DFT results

Within RPBE//rev-vdW-DF2, the surface reaction HCOOH_ads → COOH_ads + H_ads on Ru(0001) with 11.8 × 10¹⁴ cm⁻² of preadsorbed F (1.02 nm² cell) (remark: any barrier to entering the layer is left out) is found to have a transition-state energy referenced to the vapor-phase reactant of 1.45 eV.